PBE run on β-trisilicon tetranitride, under uniaxial strain of +0.5% in the [0001] direction finished: energy relative to the unstrained cell = 0.373 meV/atom, uniaxial stress, positive in tension = 2.396 GPa
PBEsol run on MnFe2NiB2 (space group No. 42), applied [100]–[010] shear of +3.6% finished: net magnetic moment = 0.9 μB per atom